## α-cristobalite SiO2(101) with 4.9 single silanols per nm², reaction O-SiH3* + iPrOH → O-SiH2(OiPr)* + H2 (co-reactant's ligand exchange; following O-H* + SiH3(NiPr2) → O-SiH3* + HNiPr2; the grafted Si is bonded to one O of the surface), 1.63 nm² cell
transition-state theory on HSE06-D3(BJ)//r2SCAN+rVV10 with a ωB97M-V cluster correction results
remark: r2SCAN+rVV10 missed its lab check on barriers; a higher saddle may lie on the way
log10 of the pseudo-first-order rate constant (s⁻¹) for reaction of a free site with the gas at 1 Torr and 100 °C: -9.3
log10 of the pseudo-first-order rate constant (s⁻¹) for reaction of a free site with the gas at 1 Torr and 200 °C: -7.5
log10 of the pseudo-first-order rate constant (s⁻¹) for reaction of a free site with the gas at 1 Torr and 300 °C: -6.3
log10 of the pseudo-first-order rate constant (s⁻¹) for reaction of a free site with the gas at 1 Torr and 400 °C: -5.5
base-10 log of the elementary-step rate constant, in s⁻¹, from the adsorbed initial state at 100 °C: -8.1
base-10 log of the elementary-step rate constant, in s⁻¹, from the adsorbed initial state at 200 °C: -4.0